DFT results

Calculations on chlorine at a substitutional site in diamond cubic elemental silicon (charge +2, spin 1/2, about C2v symmetry, nucleus: Si with 4 Si at 2.35 to 2.36 Å, 3.89 Å from the atom with the most spin, mean of 2 alike) with DD-PBE0 on HSE06 geometries (remark: the isotropic part lacks core polarization) yield an isotropic ²⁹Si hyperfine coupling a of -7.75 MHz and an axial ²⁹Si hyperfine coupling b (A∥ = a + 2b) of -0.68 MHz.